crystal & functional & remark & E_v(film) - E_v(substrate) [eV] & E_c(film) - E_c(substrate) [eV] \\
\hline
R-3m NaTmS2(0001) on P42/mnm TiO2(110) & r2SCAN+rVV10 with HSE06 band edges & 4f levels left out & 2.58 & 2.37 \\